Calculated properties

At the r2SCAN meta-GGA level, La6Pb3O2 (I4/mmm, no. 139) (on the lattice of La6Sn3O2) shows a lowest zone-center optical phonon frequency (negative if imaginary) of 37.07 cm⁻¹.
At the WC level, NbCu2 (P6/mmm, no. 191) shows a lowest zone-center optical phonon frequency (negative if imaginary) of 105.2 cm⁻¹.
At the HSE06 hybrid DFT level, BeHgZnTe3 (Imm2, no. 44) shows a lowest zone-center optical phonon frequency (negative if imaginary) of 32.73 cm⁻¹.
At the r2SCAN meta-GGA level, Tl2SnCd2Te4 (C2/m, no. 12) shows a lowest zone-center optical phonon frequency (negative if imaginary) of 22.16 cm⁻¹.
At the DFT (PBEsol) level, Ca4PSbBr2 (P2/m, no. 10) shows a lowest zone-center optical phonon frequency (negative if imaginary) of 35.11 cm⁻¹.
According to HSE06 hybrid DFT, Mg3Ti4Al (P4/mmm, no. 123) has a lowest zone-center optical phonon frequency (negative if imaginary) of 119.0 cm⁻¹.
According to SG4, Ti3SiC (Pm-3m, no. 221) (on the lattice of Ti3GaC) has a lowest zone-center optical phonon frequency (negative if imaginary) of 141.1 cm⁻¹.
At the PET-MAD-S 1.6 (machine-learned potential) level, MgIrZn (Amm2) shows a lowest zone-center optical phonon frequency (negative if imaginary) of 64.38 cm⁻¹.
According to DFT (PBEsol), HgZn3Se2Te2 (R3m, no. 160) has a lowest zone-center optical phonon frequency (negative if imaginary) of 19.89 cm⁻¹.
At the WC level, MgYPtGe2 (I-4m2, no. 119) shows a lowest zone-center optical phonon frequency (negative if imaginary) of 73.90 cm⁻¹.
At the r2SCAN meta-GGA level, tetragonal BaTiO3 (P4mm) (-1.6% biaxial strain in the (110) plane) shows a lowest zone-center optical phonon frequency (negative if imaginary) of -120.5 cm⁻¹, an orientationally averaged electronic relative permittivity ε_r,∞ of 5.601 and a mean long-wavelength refractive index of 2.367. When unstrained BaTiO3 (P4mm) is measured, the electronic permittivity is 5.76 (approximate, square of visible refractive index 2.4). When unstrained BaTiO3 (perovskite, P4mm) is measured, the refractive index is 2.4.
According to r2SCAN meta-GGA, Zr4W (I4/m, no. 87) (on the lattice of Ta4W) has a lowest zone-center optical phonon frequency (negative if imaginary) of 121.1 cm⁻¹.
According to r2SCAN meta-GGA, Hg4SiGe3Te4 (P3m1, no. 156) (-1.5% biaxial strain in the (0001) plane) has a lowest zone-center optical phonon frequency (negative if imaginary) of 35.40 cm⁻¹.
According to DFT (PBEsol), VTiGe4 (C2/m, no. 12) has a lowest zone-center optical phonon frequency (negative if imaginary) of 116.5 cm⁻¹.
At the PET-OMAD-S (machine-learned potential) level, Mo5NbRh2 (P-4m2, no. 115) shows a lowest zone-center optical phonon frequency (negative if imaginary) of 99.46 cm⁻¹.
At the rVV10 level, ordered Hf3Te0.5Se1.5 (Amm2, no. 38) (+0.5% biaxial strain in the (001) plane) shows a lowest zone-center optical phonon frequency (negative if imaginary) of 64.18 cm⁻¹.
According to DFT (PBEsol), CsRb3Se2 (P-4m2) (on the lattice of CsRb3S2) has a lowest zone-center optical phonon frequency (negative if imaginary) of 51.39 cm⁻¹.
At the DFT (PBEsol) level, Pd4InGaAl4 (C2/m, no. 12) (at 9 GPa) shows a lowest zone-center optical phonon frequency (negative if imaginary) of 57.68 cm⁻¹.
At the DFT (PBEsol) level, tantalum tetratelluride (P4/mcc, no. 124) shows a lowest zone-center optical phonon frequency (negative if imaginary) of 46.67 cm⁻¹.
At the rVV10 level, ordered In1.5Al0.5S3 (Cm, no. 8) (+1.2% shear strain between [100] and [010]) (remark: doubtful: the cells may differ in a second way, such as a distortion that only some of them made, so their differences needn't come from the stated change) shows a lowest zone-center optical phonon frequency (negative if imaginary) of 19.29 cm⁻¹.
At the HSE06 hybrid DFT level, Ti2Al3 (C2/m, no. 12) shows a lowest zone-center optical phonon frequency (negative if imaginary) of 205.4 cm⁻¹.
At the DFT (PBEsol) level, CdZn3Se3Te (P3m1) shows a lowest zone-center optical phonon frequency (negative if imaginary) of 26.76 cm⁻¹.
At the r²SCAN+D3(BJ) level, TaSn3Se8 (P2/m, no. 10) shows a lowest zone-center optical phonon frequency (negative if imaginary) of 13.94 cm⁻¹.
According to PET-OMat-S (machine-learned potential), ZnCd2STe2 (C222, no. 21) has a lowest zone-center optical phonon frequency (negative if imaginary) of 29.42 cm⁻¹.
At the DFT (PBEsol) level, ZnCdSn2P3As (P1, no. 1) (+2% biaxial strain in the (001) plane) shows a lowest zone-center optical phonon frequency (negative if imaginary) of 62.05 cm⁻¹.
At the HSE06+D3 level, TeSe2 (C2) (+1.6% uniaxial strain along [010], other dimensions held) shows a lowest zone-center optical phonon frequency (negative if imaginary) of 92.60 cm⁻¹.
At the r2SCAN meta-GGA level, La2Rh4FeNiB2 (I4/mmm, no. 139) shows a lowest zone-center optical phonon frequency (negative if imaginary) of 50.83 cm⁻¹.
According to DFT (PBEsol), BaCaNi (P2_1/m, no. 11) (+2% uniaxial strain along [100], other dimensions held) has a lowest zone-center optical phonon frequency (negative if imaginary) of 49.64 cm⁻¹.
At the r2SCAN meta-GGA level, KMg4Sb3 (R-3m, no. 166) shows a lowest zone-center optical phonon frequency (negative if imaginary) of 50.45 cm⁻¹.
At the r2SCAN meta-GGA level, ordered Sc0.5Al0.5N (P4/mmm, no. 123) (at 3 GPa) shows a lowest zone-center optical phonon frequency (negative if imaginary) of 170.3 cm⁻¹.
According to r2SCAN meta-GGA, ordered Rb0.8Li0.2I (R-3m, no. 166) has a lowest zone-center optical phonon frequency (negative if imaginary) of -93.99 cm⁻¹, an orientationally averaged electronic relative permittivity ε_r,∞ of 2.814, a mean long-wavelength refractive index of 1.677 and a birefringence Δn (n_e − n_o) of 0.003.
According to DFT (PBEsol), InSiP (R3m) has a lowest zone-center optical phonon frequency (negative if imaginary) of 45.79 cm⁻¹, an isotropic average of the lattice thermal conductivity tensor at 300 K of 32.28 W/(m·K), a 300 K lattice thermal conductivity (LTC) transverse to the c axis of 35.50 W/(m·K), a lattice thermal conductivity parallel to c (300 K) of 25.85 W/(m·K) and an isotopically pure lattice thermal conductivity κ_pure at 300 K, averaged over x, y and z of 32.68 W/(m·K).